Calculated properties

gaseous MoCp(CO)3, name: tricarbonyl(cyclopentadienyl)molybdenum / PBE0-D3(BJ)//ωB97X-D3(BJ) (remark: not checked against measurements) / vertical electron affinity 2.12 eV / adiabatic electron affinity 2.50 eV / anion vertical detachment energy 2.83 eV
gaseous AgI, name: silver monoiodide / CCSD(T)//ωB97X-D3(BJ) (remark: not checked against measurements; probably a little low, as the bonds to iodine come out too short) / vertical electron affinity 1.48 eV / anion vertical detachment energy 1.65 eV
gaseous InFI, name: fluoroiodoindium / B2GP-PLYP-D3(BJ)//ωB97X-D3(BJ) (remark: not checked against measurements; probably a little low, as the bonds to iodine come out too short) / vertical electron affinity 2.66 eV / anion vertical detachment energy 3.47 eV
gaseous Cu(thd), name: (2,2,6,6-tetramethyl-3,5-heptanedionato)copper / PBE0-D3(BJ)//ωB97X-D3(BJ) (remark: not checked against measurements) / vertical electron affinity 0.24 eV / adiabatic electron affinity 0.51 eV / anion vertical detachment energy 0.99 eV
gaseous CoF(OH), name: fluoro(hydroxo)cobalt / CCSD(T)//ωB97X-D3(BJ) (remark: not checked against measurements; spin-contaminated) / vertical electron affinity 1.61 eV / adiabatic electron affinity 1.67 eV / anion vertical detachment energy 1.81 eV
gaseous WCl5(OMe2), name: pentachloro(dimethyl ether)tungsten / ωB97M-V//ωB97X-D3(BJ) (remark: not checked against measurements) / vertical electron affinity 3.10 eV
gaseous TiFCl, name: chlorofluorotitanium / CCSD(T)//ωB97X-D3(BJ) (remark: not checked against measurements; spin-contaminated) / vertical electron affinity 1.16 eV
gaseous Si(O)H2, name: dihydridooxosilicon / PBE0-D3(BJ)//ωB97X-D3(BJ) (remark: not checked against measurements) / vertical electron affinity 0.47 eV / adiabatic electron affinity 0.93 eV / anion vertical detachment energy 1.68 eV
gaseous MoO2I2, name: diiododioxomolybdenum / B2GP-PLYP-D3(BJ)//ωB97X-D3(BJ) (remark: not checked against measurements; probably a little low, as the bonds to iodine come out too short) / vertical electron affinity 1.96 eV / anion vertical detachment energy 2.69 eV
gaseous RhBr, name: rhodium monobromide / PBE0-D3(BJ)//ωB97X-D3(BJ) (remark: not checked against measurements) / vertical electron affinity 1.48 eV / adiabatic electron affinity 1.55 eV / anion vertical detachment energy 1.55 eV
gaseous TaS, name: tantalum monosulfide / B2GP-PLYP-D3(BJ)//ωB97X-D3(BJ) (remark: not checked against measurements; includes a large, rough spin-orbit shift; a ground state's spin is unsure; spin-contaminated) / vertical electron affinity 0.88 eV
gaseous Se(NH2), name: amidoselenium / ωB97M-V//ωB97X-D3(BJ) (remark: not checked against measurements) / vertical electron affinity 0.84 eV / adiabatic electron affinity 1.31 eV / anion vertical detachment energy 1.61 eV
gaseous TaCl3, name: tantalum trichloride / CCSD(T)//ωB97X-D3(BJ) (remark: not checked against measurements; a ground state's spin is unsure; spin-contaminated) / vertical electron affinity 1.14 eV
gaseous Ru(C2H4)(CO)2, name: dicarbonyl(ethylene)ruthenium / B2GP-PLYP-D3(BJ)//ωB97X-D3(BJ) (remark: not checked against measurements; an electronic state is unsure) / vertical electron affinity 0.73 eV
gaseous MoO2Cl(OiPr), name: chloro(isopropoxo)dioxomolybdenum / B2GP-PLYP-D3(BJ)//ωB97X-D3(BJ) (remark: not checked against measurements) / vertical electron affinity 0.55 eV / adiabatic electron affinity 1.61 eV / anion vertical detachment energy 2.15 eV
gaseous IrF2, name: iridium difluoride / B2GP-PLYP-D3(BJ)//ωB97X-D3(BJ) (remark: not checked against measurements; includes a large, rough spin-orbit shift) / vertical electron affinity 2.66 eV / anion vertical detachment energy 2.81 eV